| crystal | system | functional | remark | result |
|---|---|---|---|---|
| clean (110) surface of molybdenum | N atom (bonded to 2 C and Si, and to Mo of the surface) of intact adsorbed SiMe3(NEt2), adsorption density 0.89 nm⁻² | r²SCAN+rVV10 | - | N-C bond distance 1.49 Å; N-Si bond distance 1.82 Å; N(adsorbate)-Mo(surface) bond distance 2.62 Å; vertical offset Δz from the highest non-H atom of the pre-adsorption surface 2.7 Å |
| a-InGaZnO (In:Ga:Zn = 1:3:2) | O atom (bonded to 1 In, 1 Ga and 1 Zn; 2.62 Å from the defect) at an O vacancy (charge +2; the missing O was bonded to 2 In and 2 Zn; nearest metals In at 2.0 Å, In at 2.2 Å, Zn at 2.7 Å, Zn at 3.2 Å and Zn at 3.7 Å) | r2SCAN | not checked against measurements; a learned potential made the glass; without the cell's charged background, about 0.2 eV higher per unit of positive charge; with the core hole its sign may differ | initial-state O 1s core-level binding energy shift relative to the O average in the defect-free film 0.37 eV; initial-state ΔBE(O 1s) vs. the same atom without the defect 0.36 eV |